At the LAK on r²SCAN geometries level, an O atom (bonded to 2 In and 1 Zn; 3.13 Å from the defect) at interstitial H (charge -1; as H on metal; nearest metals Zn at 1.8 Å, In at 1.9 Å, Zn at 2.5 Å, Ga at 2.8 Å and In at 3.1 Å) in low-density amorphous structure of InGaZnO4 at 5.53 grams per cubic centimetre (remark: such values missed their lab check; a learned potential made the glass; usually not the lowest form at this charge) shows a ¹⁷O quadrupole coupling constant (C_Q) of 4.38 MHz.